Crystal; Space group; System; Theory; Al nearest-neighbour distance at the dislocation core (q = -1) [Å]; Löwdin atomic charge of Al at the dislocation core (defect charge state -1) [e]; Distance r from the core center, most stable site, charge state -1 [Å]; Percentage excess in Voronoi volume, in the pristine core, at its preferred site in charge state -1 [%]
germanium; Fd-3m, No. 227; Al_Ge at the perfect screw dislocation, Burgers vector 1/2⟨110⟩, line along ⟨110⟩, core structure: glide set, reconstructed with a double period, one defect per 16.1 Å of line; r2SCAN; 2.46; 0.18; 4.1; 1.6